Computed values

bare NiSi(010), in the setting Pnma, whose b is the shortest axis, W atom (bonded to 4 N, and to Ni of the surface) of intact adsorbed W(NtBu)2(NMe2)2, coverage 0.44 per nm²
functional: PBEsol ΔSCF on r²SCAN+rVV10 geometries
remark: not checked against measurements; the thin slab distorts; the surface is metastable, as it has a lower form; partly dissociated, with a bond stretched by over 18%; less sure for a transition metal in a compound
core-level W 4f7/2 binding-energy shift (relative to W bonded to 4 N in gaseous W(NtBu)2(NMe2)2, after adding the adsorbate-free surface's work function): -0.74 eV

pristine monoclinic HfO2(-111), W atom (in Cl5W; bonded to 5 Cl, and to O of the surface) of reacted WCl6 (split into Cl5W (on Hf and O) and Cl (on Hf)), adsorbed at a surface density of 0.76 × 10¹⁴ per cm²
functional: PBEsol ΔSCF on r²SCAN+rVV10 geometries
remark: not checked against measurements; other products may be lower; less sure, as electrons probably drifted into a level that the hole pulls down; less sure for a transition metal in a compound
core-level W 4f7/2 binding-energy shift (relative to W bonded to 6 Cl in gaseous WCl6): -2.04 eV

clean β-Si3N4(10-10) surface, W atom (in F4W; bonded to 4 F, and to 2 N of the surface) of reacted WF6 (split into F4W (on N) and 2 × F (on Si)), adsorbed at a surface density of 0.76 × 10¹⁴ per cm²
functional: HSE06 ΔSCF on r²SCAN+rVV10 geometries
remark: not checked against measurements; other products may be lower; less sure, as electrons probably drifted into a level that the hole pulls down; less sure for a transition metal in a compound
core-level W 4f7/2 binding-energy shift (relative to W bonded to 6 F in gaseous WF6): -4.09 eV

pristine cobalt (0001) substrate, W atom (in Cl4W; bonded to 4 Cl, and to 4 Co of the surface) of the adsorbed product of the step WCl5 → WCl4* + Cl*, adsorbed at a surface density of 1.19 × 10¹⁴ per cm²
functional: RPBE ΔSCF on r²SCAN+rVV10 geometries
remark: not checked against measurements; the program warned about the relaxation's electronic state; the product may have lower forms; about the mean of a spin-split line; less sure for a transition metal in a compound
core-level W 4f7/2 binding-energy shift (relative to W bonded to 6 F in gaseous WF6, after adding the adsorbate-free surface's work function): -8.09 eV

clean TiN(100), W atom (in Cl4W; bonded to 4 Cl, and to N and Ti of the surface) of reacted WCl6 (split into Cl4W (on N and Ti) and 2 × Cl (on Ti)), adsorbed at a surface density of 0.86 × 10¹⁴ per cm²
functional: r²SCAN ΔSCF on r²SCAN+rVV10 geometries
remark: not checked against measurements; other products may be lower; less sure for a transition metal in a compound
core-level W 4f7/2 binding-energy shift (relative to W bonded to 6 Cl in gaseous WCl6, after adding the adsorbate-free surface's work function): -8.61 eV
initial-state part of the W 4f7/2 shift (relative to W bonded to 6 Cl in gaseous WCl6, after adding the adsorbate-free surface's work function): -5.57 eV
final-state (screening) part of the W 4f7/2 shift (relative to W bonded to 6 Cl in gaseous WCl6, after adding the adsorbate-free surface's work function): -3.04 eV

clean α-Al2O3(0001), W atom (bonded to O and 4 Cl, and to O of the surface) of intact adsorbed WOCl4, adsorbed at a surface density of 0.73 × 10¹⁴ per cm²
functional: r²SCAN ΔSCF on r²SCAN+rVV10 geometries
remark: not checked against measurements; partly dissociated, with a bond stretched by over 18%; at best metastable, as a reacted form is lower; a bond of the surface opens; less sure, as electrons probably drifted into a level that the hole pulls down; less sure for a transition metal in a compound
core-level W 4f7/2 binding-energy shift (relative to W bonded to O and 4 Cl in gaseous WOCl4): -1.71 eV
final-state (screening) part of the W 4f7/2 shift (relative to W bonded to O and 4 Cl in gaseous WOCl4): -1.78 eV

pristine platinum (111) substrate, W atom (in Cl3W; bonded to 3 Cl, and to 3 Pt of the surface) of the adsorbed product of the step WCl4* → WCl3* + Cl* (earlier: WCl5 dissociates at its bond to Cl), adsorbed at a surface density of 0.94 × 10¹⁴ per cm²
functional: r²SCAN ΔSCF on r²SCAN+rVV10 geometries
remark: not checked against measurements; the program warned about the relaxation's electronic state; the product may have lower forms; less sure for a transition metal in a compound
core-level W 4f7/2 binding-energy shift (relative to W bonded to 6 F in gaseous WF6, after adding the adsorbate-free surface's work function): -6.94 eV
initial-state part of the W 4f7/2 shift (relative to W bonded to 6 F in gaseous WF6, after adding the adsorbate-free surface's work function): -2.55 eV
final-state (screening) part of the W 4f7/2 shift (relative to W bonded to 6 F in gaseous WF6, after adding the adsorbate-free surface's work function): -4.39 eV

clean C54-TiSi2(001) slab, W atom (in Cl4W; bonded to 4 Cl, and to 2 Si and 2 Ti of the surface) of reacted WCl5 (split into Cl4W (on Si and Ti) and Cl (on Ti)), adsorbed at a surface density of 0.64 × 10¹⁴ per cm²
functional: r²SCAN ΔSCF on r²SCAN+rVV10 geometries
remark: not checked against measurements; the thin slab distorts; the surface is metastable, as it has a lower form; other products may be lower; about the mean of a spin-split line; less sure for a transition metal in a compound
core-level W 4f7/2 binding-energy shift (relative to W bonded to 6 F in gaseous WF6, after adding the adsorbate-free surface's work function): -10.42 eV
initial-state part of the W 4f7/2 shift (relative to W bonded to 6 F in gaseous WF6, after adding the adsorbate-free surface's work function): -6.05 eV
final-state (screening) part of the W 4f7/2 shift (relative to W bonded to 6 F in gaseous WF6, after adding the adsorbate-free surface's work function): -4.37 eV